First-principles data

r²SCAN predicts that Pt3Se in Cmcm (at 4 gigapascals) has a longest Se–neighbour distance in the first coordination sphere of 3.069 Å and a volumetric strain of -3.222 %.